Calculated properties

We ran r2SCAN meta-GGA on Ba2Ga2TaNbO10 [P-1] (-1.2% biaxial strain in the (001) plane) and found that its distance from niobium to the furthest atom in its first coordination sphere is 2.019 Å and its ε⊥ (normal to the (001) plane) is 0.594 %. We ran PET-OMat-S (machine-learned potential) on TiAuZn [P4mm] and found that its frequency of the lowest Γ-point optical mode (negative values denote imaginary frequencies) is 59.29 cm⁻¹.